Computed values

hydroxylated α-cristobalite SiO$_2$(101) (single silanols, 4.9 OH/nm²), reaction Zn-O-H* + ZnEt2 → Zn-O-ZnEt* + C2H6 (next cycle's ligand exchange; following O-H* + ZnMe2 → O-ZnMe* + CH4 and then O-ZnMe* + H2O → O-Zn(OH)* + CH4; the grafted Zn is bonded to one O and one OH of the surface), 1.63 nm² cell / transition-state theory on HSE06-D3(BJ)//r2SCAN+rVV10 (remark: r2SCAN+rVV10 missed its lab check on barriers; a barrierless path may exist; the reference surface relaxed to a lower form) / log10(r/s⁻¹) per free site from the gas at 1 Torr and 100 °C -5.6 / log10(r/s⁻¹) per free site from the gas at 1 Torr and 200 °C -4.2 / log10(r/s⁻¹) per free site from the gas at 1 Torr and 300 °C -3.3 / log10(r/s⁻¹) per free site from the gas at 1 Torr and 400 °C -2.7 / common logarithm of the rate coefficient in s⁻¹ for reaction from the adsorbed state at T = 100 °C -2.0 / common logarithm of the rate coefficient in s⁻¹ for reaction from the adsorbed state at T = 200 °C 1.1